Q: What does DFT (r2SCAN) give for gallium-doped tetragonal Hf0.5Zr0.5O2 (space group P42/nmc) with Ga on 6.25% of its cation sites and compensating vacancies on 1.56% of its O sites (Hf15Zr15Ga2O63 SQS supercell, one configuration, matched to the polar phase's (001) plane at -3% biaxial strain, own lowest-energy orientation) (remark: not checked against measurements; the tetragonal cell has distorted in this method)?
A: The calculated Eg (counting any defect levels) is 4.54 eV.

Task: estimate the transition-state theory on r²SCAN+rVV10 result for the reaction MoO2Cl2 → MoO2Cl* + Cl* at a full inhibitor layer of pivalic acid (bound by tBuCOOH → C5H9O2* + ½ H2; 3.9 per nm²) on pristine (100) surface of TiN (1.78 nm² surface unit cell, gas-phase pressure of 10 Pa) (remark: not checked against measurements; a product has no bond to the surface, and might desorb; its electronic state is in doubt; the reference layer relaxed to a lower form; with estimated vibrations).
Answer: log10 of the reverse rate constant in s⁻¹ at 400 °C 8.1